DFT results

Within r²SCAN on HSE06 geometries, N on O's site next to N on O's site in α-quartz SiO2 (P3221) (charge -1, spin 1/2, about C1 symmetry, nucleus: O with 2 Si at 1.59 to 1.65 Å, 2.73 Å from the atom with the most spin) (remark: HSE06, which gave the structure, may spread the hole too far; in a test radical the isotropic part was over 25% off the all-electron value) is found to have an isotropic ¹⁷O hyperfine coupling a of 2.61 MHz and an axial ¹⁷O hyperfine coupling b (A∥ = a + 2b) of -1.44 MHz.
A vacancy on the Hf sublattice paired with a vacancy on the O sublattice in monoclinic hafnia (P21/c, no. 14) (charge -1, spin 1/2, on the O site with 3 Hf at a mean 2.08 Å, about C1 symmetry, nucleus: O with 2 Hf at 1.93 to 1.98 Å, 2.79 Å from the atom with the most spin) was studied in PBEsol on HSE06 geometries (remark: this charge is never the stable one), where its isotropic ¹⁷O hyperfine coupling a equals -11.5 MHz, its axial ¹⁷O hyperfine coupling b (A∥ = a + 2b) equals -11.9 MHz, its quadrupole coupling eQVzz/h of ¹⁷O equals 1.46 MHz and its net spin on the atom (in its Voronoi cell) equals 0.077 electrons.